DFT results

Within DFT (r2SCAN), the (001) surface of Sr2TcO4 [I4/mmm] (19.2 Å film) is found to have an electron work function of 1.9 eV. Within DFT-PBEsol, the (10-11) facet of Mn3Ge2 [R-3m] (film 16.8 angstroms in thickness) (remark: doubtful) is found to have an electron work function of 4.7 eV. The (001) surface of CoPt2 [Cmcm] (5.7 Å film) was studied in DFT (LDA), where its electron work function equals 5.4 eV. The (110) surface of Mg3PtAu2 [P4/mmm] (9.0 Å film) was studied in hybrid DFT (HSE06), where its electron work function equals 4.1 eV. Within hybrid DFT (HSE06), a (110) surface slab of SrLaAgIn (ca. 8 Å thick, outermost indium exchanged for zinc) is found to have an electron work function of 2.8 eV. Within hybrid DFT (HSE06), the (110) facet of Au5Zn4Ge [P4/mmm] (film 4.5 angstroms in thickness) is found to have an electron work function of 4.6 eV. Within DFT (r2SCAN), the (11-20) facet of AuCuSnBi [P3m1] (film 8.7 angstroms in thickness) is found to have an electron work function of 4.4 eV. The (100) facet of CaIrSn [P4/nmm] (film 8.8 angstroms in thickness) was studied in TASK, where its electron work function equals 3.0 eV. The (101) facet of YbPb [P4/mmm] (film 8.3 angstroms in thickness) was studied in hybrid DFT (HSE06), where its electron work function equals 3.6 eV. A Si dopant on a Ge site in a sheet of TaGeTe4 (sublattice concentration 1/6) was studied in DFT-PBEsol, where its electron work function equals 4.5 eV. Within DFT-PBEsol, the (110) facet of K2Pd3Se4 [Fmmm] (film 10.9 angstroms in thickness) is found to have an electron work function of 4.3 eV. The (11-20) surface of InAu2SbBi2 [R3m] (9.4 Å film) was studied in DFT (LDA), where its electron work function equals 4.5 eV. Within r2SCAN+SOC, the (010) facet of La6PtSe5 [C2/m] (film 12.8 angstroms in thickness) is found to have an electron work function of 2.5 eV. Within DFT-PBEsol, the (11-20) facet of ordered LaCuGe0.5Sn0.5 [P-6m2] (film 6.6 angstroms in thickness) is found to have an electron work function of 3.7 eV. Within DFT (LDA), the (10-10) facet of GaBiTe2 [R-3m] (film 6.3 angstroms in thickness) is found to have an electron work function of 4.5 eV. Within TASK, the (11-20) facet of MgLaPt4Al2 [R-3m] (film 10.7 angstroms in thickness) is found to have an electron work function of 3.7 eV.